DFT results

amorphous organosilica (SiCOH) with a quarter of its siloxane linkages replaced by Si-CH₂-Si (represented by Si₃₂C₁₆O₄₈H₃₂), reaction Si-C + HBr → Si-Br + H-C of one molecule with one Si-C bond, for one representative 1.85 Å Si–C bond, attacked Si coordinated by 2 O and 2 C, leaving C by 2 H and 2 Si, at 109°, 109° and 110° to the breaking bond by r2SCAN+rVV10 (remark: the glass is a bond-switching model) -> zero-point correction to the energy of the molecule beside the bond before it reacts (relative to the free gas and the empty glass) 0.08 eV, zero-point correction to the transition-state energy (relative to the free gas and the empty glass) 0.07 eV, zero-point correction to the reaction energy (from the free gas and the empty glass) 0.17 eV
phosphosilicate glass with one P to eight Si (modelled as Si32P4O74), reaction P=O + H2 → P(H)-OH of one molecule with one P=O bond, at one 1.45 Å bond picked for a low transition state, with the attacked P bonded to 4 O, and the double bond's O to 1 P by r2SCAN+rVV10 (remark: the glass is a bond-switching model) -> zero-point correction to the energy of the molecule beside the bond before it reacts (relative to the free gas and the empty glass) 0.12 eV, zero-point correction to the reaction energy (from the free gas and the empty glass) 0.31 eV
non-crystalline Si₄O₅N₂, reaction Si-N + HCl → Si-Cl + H-N of one molecule with one Si-N bond, breaking one 1.62 Å bond, chosen for its low saddle-point energy, between an attacked Si with 4 N ligands and a leaving N linking 2 Si at an angle of 142° by r2SCAN+rVV10 (remark: a learned potential made the glass) -> zero-point correction to the energy of the molecule beside the bond before it reacts (relative to the free gas and the empty glass) 0.05 eV
non-crystalline HfSiO₄, reaction Hf-O + CH3OH → Hf-OCH3 + H-O of one molecule with one Hf-O bond, at one representative 2.19 Å Hf–O bond, attacked Hf coordinated by 7 O, leaving O by 1 Si and 2 Hf at 87° and 136° to that bond by r2SCAN+rVV10 (remark: a learned potential made the glass; other bonds change too) -> zero-point correction to the energy of the molecule beside the bond before it reacts (relative to the free gas and the empty glass) 0.09 eV
amorphous ZrSiO4, reaction Si-O + H2 → Si-H + H-O of one molecule with one Si-O bond, at one 1.67 Å bond picked as typical, with the attacked Si bonded to 4 O, and the leaving O to 1 Si and 2 Zr at angles of 126° and 129° to the bond by r2SCAN+rVV10 (remark: a learned potential made the glass) -> zero-point correction to the energy of the molecule beside the bond before it reacts (relative to the free gas and the empty glass) 0.16 eV, zero-point correction to the transition-state energy (relative to the free gas and the empty glass) 0.15 eV, zero-point correction to the reaction energy (from the free gas and the empty glass) 0.26 eV
a-SiO₂ with OH:Si = 1:6 (Si₃₆O₇₅H₆ cell), reaction Si-O + HBr → Si-Br + H-O of one molecule with one Si-O bond, one typical bond, r = 1.61 Å, θ(Si–O–Si) = 170°, nearest neighbors of attacked Si: 4 O, of leaving O: 2 Si by r2SCAN+rVV10 (remark: the glass is a bond-switching model) -> zero-point correction to the energy of the molecule beside the bond before it reacts (relative to the free gas and the empty glass) 0.05 eV
non-crystalline Ta₂O₅, reaction Ta-O + HCl → Ta-Cl + H-O of one molecule with one Ta-O bond, one bond selected for low E_TS, r = 2.01 Å, CN(attacked Ta) = 5 O, CN(leaving O) = 3 Ta, θ(Ta–O–Ta) = 100° and 141° relative to the bond by r2SCAN+rVV10 (remark: a learned potential made the glass) -> zero-point correction to the energy of the molecule beside the bond before it reacts (relative to the free gas and the empty glass) 0.07 eV
non-crystalline Nb₂O₅, reaction Nb-O + NH3 → Nb-NH2 + H-O of one molecule with one Nb-O bond, one representative bond, d(Nb–O) = 2.01 Å, forming ∠Nb–O–Nb = 105° and 124°, attacked Nb bound to 5 O, leaving O to 3 Nb by r2SCAN+rVV10 (remark: a learned potential made the glass; other bonds change too) -> zero-point correction to the energy of the molecule beside the bond before it reacts (relative to the free gas and the empty glass) 0.17 eV, zero-point correction to the reaction energy (from the free gas and the empty glass) 0.14 eV
non-crystalline Hf₂Si₂O₅N₂, reaction Hf-O + NH3 → Hf-NH2 + H-O of one molecule with one Hf-O bond, one representative reaction site, r(Hf–O) = 2.33 Å, first shell of attacked Hf: 5 O + 2 N, of leaving O: 1 Si + 2 Hf, at 87° and 108° from the O–Hf bond by r2SCAN+rVV10 (remark: a learned potential made the glass; other bonds change too) -> zero-point correction to the energy of the molecule beside the bond before it reacts (relative to the free gas and the empty glass) 0.19 eV
amorphous LaAlO3, reaction Al-O + H2O → Al-OH + H-O of one molecule with one Al-O bond, at one 1.71 Å bond picked for a low transition state, with the attacked Al bonded to 4 O, and the leaving O to 1 Al and 2 La at angles of 128° and 130° to the bond by r2SCAN+rVV10 (remark: a learned potential made the glass; other bonds change too; includes a lasting rearrangement of the glass) -> zero-point correction to the energy of the molecule beside the bond before it reacts (relative to the free gas and the empty glass) 0.13 eV
non-crystalline La₂Si₂O₇, reaction Si-O + H2 → Si-H + H-O of one molecule with one Si-O bond, at one 1.59 Å bond of the attacked SiO4 unit, selected for low transition-state energy, the leaving O bound to 1 Si and 2 La at 94° and 114° from the bond by r2SCAN+rVV10 (remark: a learned potential made the glass) -> zero-point correction to the energy of the molecule beside the bond before it reacts (relative to the free gas and the empty glass) 0.12 eV
amorphous SiBCN (hydrogen content 8 at.%, cell composition Si28B24N54C8H10), reaction B-N + CH3OH → B-OCH3 + H-N of one molecule with one B-N bond, cleaving one typical 1.51 Å bond, attacked B center with 2 N and 1 C ligands, leaving N linked to 1 B and 2 Si, angles to the bond at the leaving atom 124° and 140° by r2SCAN+rVV10 (remark: the glass is a bond-switching model; this glass's gap and easiest reactions may be those of defects) -> zero-point correction to the energy of the molecule beside the bond before it reacts (relative to the free gas and the empty glass) 0.05 eV